Simulation summary

Crystal, Symmetry, Case, Method, Remark, E_form [eV]
Ti2Nb2CN3, P4mm, "C_N⁰ center (site 3 of 3), 32-atom cell, from the pure elements", r2SCAN, -, 0.8
Ti2Ni-type Hf2Rh, -, "V_Rh⁰ center, 24-atom cell, Rh-rich", r²SCAN+SOC, doubtful: it includes the strain energy of another functional's geometry, 3.4
V12NiSi3, Pmmm, "neutral Si-on-V antisite (site 1 of 5), 32-atom cell, from the pure elements", PET-MAD-S 1.6 (machine-learned potential), -, -0.5
Ag4Al3, R3, "neutral Al vacancy, 28-atom cell, Ag-rich", PBEsol, -, 0.3